trigonal W3MoS4Se4 [P3m1], -3% biaxial strain in (0001), no Poisson relaxation / GFN1-xTB (tight binding) / strain energy per atom 22.44 meV/atom / mean in-plane stress σ∥ (positive = tensile) -7.128 GPa
monoclinic AgNi2BiO4 [C2/m] / PBE+U / largest local spin magnetic moment μ_spin 1.780 μ_B
Li2MgSb2O7 [I4/mmm] / GGA-PBE / cell volume per atom 11.8 Å3/atom
monoclinic InBAlN3 [P2_1] / GGA-PBE / calculated band gap 2.29 eV
rhombohedral Li2ScTaCo4 [R-3m] / GGA-PBE / formation enthalpy -0.01 eV/atom
Pb2Sn2SeSTe2 [Pm], +0.5% biaxial strain in the (001) plane / GGA-PBE / d_max from Pb to its first coordination shell 3.435 Å / relative change in the (001) interplanar spacing -0.563 %
orthorhombic HfVSe4 [Cmmm] / GGA-PBEsol / density of states within about 0.2 eV of the Fermi energy 0.648 states/eV per atom / spin polarization near the Fermi level 82.56 % / largest local spin magnetic moment μ_spin 1.319 μ_B
orthorhombic MgZnO2 [Pmm2] / GGA-PBEsol / static εr 16.0